r2SCAN run on 4H-silicon carbide, B_Si–V_C, ground-state configuration in each charge state (remark: not checked against measurements) finished: relaxation volume (charge -1, Fermi level at the valence band top) = -6.4 Å³, relaxation volume (charge -1, Fermi level at the conduction band bottom) = -6.8 Å³, slope of the formation energy with tensile biaxial strain in the (001) plane (charge -1, Fermi level at the valence band top) = 308 meV/%, slope of the formation energy with tensile strain under uniaxial stress along [100] (charge -1, Fermi level at the valence band top, minimum over orientations) = 36 meV/%, slope of the formation energy with tensile strain under uniaxial stress along [100] (charge -1, Fermi level at the valence band top, maximum over orientations) = 246 meV/%